Simulation summary

[DFT-r2SCAN] ordered Cs0.5K0.5Cl in Cmcm: ΔH_f = -2.19 eV/atom
[PET-OMAD-S (machine-learned potential)] TiTaSi2 in P-6m2: ΔH_f = -0.47 eV/atom
[SevenNet-l3i5 (machine-learned potential)] HfO5S in Pnma: ΔH_f = -2.28 eV/atom
[rev-vdW-DF2] Mo3S8Ta in P-6m2: ΔH_f = -1.07 eV/atom
[DFT-PBE] ordered Na0.5Li0.5I3O8 in P-4: ΔH_f = -0.56 eV/atom
[DFT-PBE] ClCuLaN in R3m: ΔH_f = -1.10 eV/atom
[PET-OMAD-S (machine-learned potential)] Nb2CN in R-3m: ΔH_f = -0.97 eV/atom
[SCAN] ordered SnS1.25Te0.25Se0.5 in Cm (remark: doubtful: it includes the strain energy of another functional's geometry): ΔH_f = -0.35 eV/atom